Simulation summary

r2SCAN+rVV10 gives monoclinic LuCCl in C2/m a total magnetic moment per atom of 0.00 μB per atom.
PBEsol gives KSr5TaO8 in Immm a total magnetic moment per atom of 0.00 μB per atom.
r²SCAN gives cubic MoGa₄ in Im-3m a total magnetic moment per atom of 0.00 μB per atom.
r²SCAN predicts that Y2Ru2I in P-6m2 (remark: the magnetic order is undecided) has a total magnetic moment per atom of 0.22 μB per atom.
r2SCAN+rVV10 gives monoclinic BaSrZnCl₆ in P2₁ a total magnetic moment per atom of 0.00 μB per atom.
r²SCAN predicts that monoclinic Pd₂SnGe in P2₁/m has a total magnetic moment per atom of 0.00 μB per atom.
r²SCAN gives cubic MgPtIn in F-43m a total magnetic moment per atom of 0.00 μB per atom.
HSE06+D3 gives rhombohedral CaSc₂Se₄ in R-3m a total magnetic moment per atom of 0.00 μB per atom.
r²SCAN gives ScW4N6 in P-31m a total magnetic moment per atom of 0.00 μB per atom.
r²SCAN predicts that Sr2MgH6 in P-3m1 has a total magnetic moment per atom of 0.00 μB per atom.
r²SCAN gives orthorhombic PrPtGeSi₂ in Imm2 (remark: 4f moments left out) a total magnetic moment per atom of 0.00 μB per atom.
r²SCAN gives tetragonal Rb₄ThO₄ in P-42₁c a total magnetic moment per atom of 0.00 μB per atom.